Simulation summary

1. (111) SrTiO3/SrZrO3 perovskite SL, 2 cation layers alternating with 2, unstressed Pc phase: r²SCAN+rVV10 (remark: not checked against measurements) greatest distance of any O atom from its ideal site 0.46 Å
2. 3-atom Ru cluster on Ge(100)-(2×1):H with one H on each dimer atom, lowest-energy structure found, surface reactions included: rev-vdW-DF2 (remark: the same calculation in r2SCAN+rVV10 missed its lab check; it reacts with the surface, and a lower structure may well be missing) Eb/n relative to isolated adatoms (positive = attractive) 0.59 eV, formation energy per atom relative to the bulk metal 1.60 eV, cluster binding energy per atom with respect to atoms in vacuum (> 0 if bound) 5.56 eV